Simulation summary

DFT-PBEsol run on Y8Co3CuS4 (space group Cm) finished: volume = 20.2 Å³/atom
DFT-PBEsol run on Sc3PtZn3Si2 (space group P-62m) finished: volume = 16.4 Å³/atom
DFT-PBEsol run on Hf4TiN5 (space group I4/m) finished: volume = 11.1 Å³/atom
DFT-PBEsol run on Cd4HgS4Se (space group Imm2) finished: volume = 25.5 Å³/atom
r²SCAN+D3(BJ) run on TaNb3Se8 (space group P-3m1) finished: volume = 21.9 Å³/atom
DFT-r2SCAN run on Zr5Ru4Ni (space group P4/mmm) finished: volume = 17.1 Å³/atom
DFT-PBEsol run on LaNi2GeSb (space group P4/nmm) finished: volume = 18.1 Å³/atom
DFT-r2SCAN run on LaRu2Sb2 (space group I4/mmm) finished: volume = 22.0 Å³/atom
PET-MAD-S 1.6+D3(BJ) (machine-learned potential) run on SnPt3S8 (space group P-3m1) finished: volume = 19.7 Å³/atom
DFT-r2SCAN run on FePb2 (space group I4/mcm) finished: volume = 22.9 Å³/atom
PET-OMat-S (machine-learned potential) run on Zr3Ti2Ag (space group P4/mmm) finished: volume = 20.3 Å³/atom
DFT-PBEsol run on RuCu5 (space group C2/m) finished: volume = 11.8 Å³/atom
DFT-PBEsol run on TaNbMoMn (space group P4mm) finished: volume = 15.2 Å³/atom
MACE-MPA-0 (machine-learned potential) run on ScTi2Fe3 (space group P4/mmm) finished: volume = 13.7 Å³/atom
EAM (force field) run on Ta2Ni3Al (space group P63/mmc) finished: volume = 13.8 Å³/atom
DFT-PBEsol run on Eu2Zn4Si3Ge (space group Amm2) finished: volume = 17.8 Å³/atom